Computed values

Ge(100)-(2×1) bearing one H and one OH per dimer, with the OH groups lined up along one side of the row, removal of one surface atom as GeH(g), simulation cell with a 1.28 nm² cross-section parallel to the surface
functional: RPBE//r2SCAN+rVV10
remark: not checked against measurements; an upper bound
lowest removal energy found among the sites, with any ligands supplied by the surface: 4.40 eV